{"compound": "Ni6Pt2LaCaB2", "space_group": "P6/mmm", "system": "neutral Ni vacancy (V_Ni), 36-atom host supercell", "method": "HSE06 hybrid DFT", "near-Fermi-level density of states (DOS, window half-width ≈ 0.4 eV) [states/eV per atom]": 0.240}
{"compound": "Sc2GeN", "space_group": "R-3m", "system": "neutral Ge vacancy (V_Ge), 28-atom host supercell", "method": "optB88-vdW", "near-Fermi-level density of states (DOS, window half-width ≈ 0.4 eV) [states/eV per atom]": 0.403}
{"compound": "Sn3WS4Se4", "space_group": "R3m", "system": "S-site Cl (Cl_S) (next to 3 Sn), substituted fraction x = 1/8", "method": "TM", "remark": "doubtful: the average over energy may be far from the value at the Fermi level itself, and can even change the other way", "near-Fermi-level density of states (DOS, window half-width ≈ 0.4 eV) [states/eV per atom]": 0.362}
{"compound": "InRh3Mg3", "space_group": "R-3m", "system": "Rh-site Ir (Ir_Rh), substituted fraction x = 1/12", "method": "r2SCAN meta-GGA", "near-Fermi-level density of states (DOS, window half-width ≈ 0.4 eV) [states/eV per atom]": 0.285}
{"compound": "NiNbHfGe2", "space_group": "C2/m", "system": "Hf-site W (W_Hf), substituted fraction x = 1/6", "method": "r2SCAN meta-GGA", "remark": "doubtful: the average over energy may be far from the value at the Fermi level itself, and can even change the other way", "near-Fermi-level density of states (DOS, window half-width ≈ 0.4 eV) [states/eV per atom]": 0.460}
{"compound": "AlGa4Ni", "space_group": "I4/mcm", "system": "Ga-site In (In_Ga), substituted fraction x = 1/16", "method": "DFT-LDA", "remark": "doubtful", "near-Fermi-level density of states (DOS, window half-width ≈ 0.4 eV) [states/eV per atom]": 0.233}
{"compound": "Sc2Ir3Sn2", "space_group": "R3m", "system": "neutral Ir vacancy (site 3 of 3), 28-atom cell", "method": "DFT (PBEsol)", "near-Fermi-level density of states (DOS, window half-width ≈ 0.4 eV) [states/eV per atom]": 0.453}
{"compound": "MAX-phase niobium gallium carbide", "system": "Ga-site Pt (Pt_Ga), substituted fraction x = 1/8", "method": "r2SCAN meta-GGA", "near-Fermi-level density of states (DOS, window half-width ≈ 0.4 eV) [states/eV per atom]": 0.387}